DFT results

Q: What does PBEsol give for F1 Nb1 O7 Sb1 Ta1 (Amm2, orthorhombic) (remark: doubtful: the cell and its end members may not have kept one structure)?
A: The energy relative to the composition-weighted average of Nb2SbO7F and Ta2SbO7F in their Cmmm forms is -0.038 meV/atom.